When Zn₂RhMgO₆ [R3, #146] (at 5 GPa) is calculated with PBEsol+DMFT, the maximum PM-phase persistent d-shell moment is 0.539 Bohr magnetons, the maximum short-time (τ = 0) d-shell moment is 1.592 Bohr magnetons and the m*/m_band is 1.255.